Simulation summary

Task: estimate the r²SCAN result for BaTi3Ga5 (P6/mmm).
Answer: E_form -0.38 eV/atom

Q: What does r²SCAN give for Ag3Sn6As (P21/m)?
A: The E_form is 0.06 eV/atom.

Task: estimate the r²SCAN result for perovskite CaCrO3.
Answer: E_form -2.68 eV/atom

Task: estimate the r²SCAN+rVV10 result for NpPd2Sb (P63/mcm).
Answer: E_form -0.77 eV/atom